DFT results

1. Cs₄SnPb₃F₁₂ (Im3̄m): PBEsol CBM effective mass 0.39 m0
2. Sb2Se3 (Pnma), sheet, 2 layers: PBE+D3(BJ) (remark: doubtful) CBM effective mass 0.19 m0
3. In₂Ga₂SSe₃ (Cm), 2D sheet, 2 monolayers: PBE+D3 CBM effective mass 0.15 m0
4. Al₈SbAs₅Bi₂ (I4̄2m): mBJ CBM effective mass 0.14 m0
5. InGa₃Se₄ (Cm), 2D sheet, 2 monolayers: LDA CBM effective mass 0.13 m0
6. MgZnGeSiN₄ (P1): PBE CBM effective mass 0.27 m0
7. Al₅GaSe₃S₃, 2D sheet: PBE (remark: doubtful) CBM effective mass 0.52 m0
8. LaScAlGaO₆ (R3): r2SCAN (remark: doubtful) CBM effective mass 3.49 m0
9. Y₄TaSbNb₂O₁₆ (C2): PBEsol CBM effective mass 2.79 m0
10. Cs₂PbGeCl₆ (Fm3̄m): PBE CBM effective mass 0.24 m0
11. MnP₂SnS₆ (C2), 2D sheet, 2 monolayers: r2SCAN+rVV10 CBM effective mass 0.93 m0
12. SnPtS₂Se₂, 2D sheet: PBE CBM effective mass 0.50 m0
13. InGaAl₁₀As₁₂ (Amm2): RPBE+D3 (remark: doubtful) CBM effective mass 0.33 m0
14. Zn₃Cd₂S₄Te (Imm2): PBEsol CBM effective mass 0.11 m0
15. Na₃SbSeS₃ (R3m): PBE (remark: doubtful) CBM effective mass 0.79 m0
16. AlB₂N₃ (I4̄m2): RPBE (remark: doubtful) CBM effective mass 0.43 m0
17. Al6SbAs5 (P31m): PBE CBM effective mass 0.15 m0
18. GaLuO₃ (Cm): WC CBM effective mass 0.30 m0
19. In₃GaSe₄, 2D sheet: PBE+D3(BJ) CBM effective mass 0.17 m0
20. Ga₃Al₂As₄P (Cm): PBE CBM effective mass 0.06 m0
21. BiSbS2I2 (Pmc21): PBEsol+D3(BJ) CBM effective mass 0.27 m0
22. Cd₁₀SeSTe₈ (Pm): r2SCAN CBM effective mass 0.10 m0
23. Mg₂HgZn₂Te₅ (R3m): PBEsol+D3(BJ) CBM effective mass 0.09 m0
24. 2H-WSSe, 2D sheet, 2 monolayers: rev-vdW-DF2 CBM effective mass 0.61 m0